Compound  Space group  System  Method  Remark  Result
Zr$_{3}$PtNiAuZn$_{3}$  P3, trigonal  -  PBEsol  -  density of electronic states g(E) within roughly 0.4 eV on either side of the Fermi level 0.606 states/eV per atom
TiTaPt$_{2}$Al$_{4}$  Pmm2, orthorhombic  -  HSEsol  -  density of electronic states g(E) within roughly 0.4 eV on either side of the Fermi level 0.464 states/eV per atom
BaScO3  Pm-3m  -  LDA  -  density of electronic states g(E) within roughly 0.4 eV on either side of the Fermi level 0.996 states/eV per atom
GaAl$_{5}$  P$\bar{3}$m1, trigonal  Pb dopant on a Ga site (Pb$_{Ga}$), 1 in 4  PBEsol+D3(BJ)  -  density of electronic states g(E) within roughly 0.4 eV on either side of the Fermi level 0.421 states/eV per atom
MnGaGe  P4/nmm, tetragonal  Pb dopant on a Ge site (Pb$_{Ge}$), 1 in 8  PBEsol  -  density of electronic states g(E) within roughly 0.4 eV on either side of the Fermi level 0.574 states/eV per atom; spin polarization near E$_{F}$ -36.74 %; total spin moment per cell 13.32 μB; maximum atom-resolved spin moment 1.898 μB
RuCu$_{3}$Al$_{4}$  P4/mmm, tetragonal  -  r²SCAN+D3(BJ)  -  density of electronic states g(E) within roughly 0.4 eV on either side of the Fermi level 0.322 states/eV per atom
Sr4Ca3Au2  C2/m  -  r2SCAN  -  density of electronic states g(E) within roughly 0.4 eV on either side of the Fermi level 0.904 states/eV per atom
NiSn$_{2}$  Fm$\bar{3}$m, cubic  neutral Ni interstitial (Ni$_{i}$), 24-atom cell  rev-vdW-DF2  -  density of electronic states g(E) within roughly 0.4 eV on either side of the Fermi level 0.444 states/eV per atom
LaNiCu11  P-1  neutral Cu vacancy (next to 8 Cu and 2 Ni), 26-atom cell  r²SCAN+rVV10  -  density of electronic states g(E) within roughly 0.4 eV on either side of the Fermi level 0.380 states/eV per atom
MgYSc$_{2}$O  P4/mmm, tetragonal  neutral Sc interstitial (Sc$_{i}$), 30-atom cell  HISS  -  density of electronic states g(E) within roughly 0.4 eV on either side of the Fermi level 0.552 states/eV per atom
Mn4Fe2PbSi  P-4m2  -  r2SCAN  -  density of electronic states g(E) within roughly 0.4 eV on either side of the Fermi level 0.711 states/eV per atom; spin polarization near E$_{F}$ -11.88 %; maximum atom-resolved spin moment 3.217 μB
Ag$_{3}$In  C2/m, monoclinic  neutral N interstitial (N$_{i}$), 32-atom cell  HISS  -  density of electronic states g(E) within roughly 0.4 eV on either side of the Fermi level 0.229 states/eV per atom
ScTe$_{3}$  -  nanosheet  r²SCAN+SOC  -  density of electronic states g(E) within roughly 0.4 eV on either side of the Fermi level 0.259 states/eV per atom
V$_{3}$Mn$_{4}$Si  R$\bar{3}$m, rhombohedral  Sn dopant on a Si site (Sn$_{Si}$), 1 in 4  r2SCAN  doubtful  density of electronic states g(E) within roughly 0.4 eV on either side of the Fermi level 0.467 states/eV per atom; spin polarization near E$_{F}$ -56.14 %; total spin moment per cell 4.095 μB; maximum atom-resolved spin moment 1.537 μB
TaW$_{7}$  Pm$\bar{3}$, cubic  Mn dopant on a W site (Mn$_{W}$) (14-fold site), 7.14% Mn  rev-vdW-DF2  -  density of electronic states g(E) within roughly 0.4 eV on either side of the Fermi level 0.568 states/eV per atom
LaRuFeSi$_{2}$  I$\bar{4}$m2, tetragonal  Y dopant on a La site (Y$_{La}$), 1 in 5  r2SCAN  -  density of electronic states g(E) within roughly 0.4 eV on either side of the Fermi level 0.628 states/eV per atom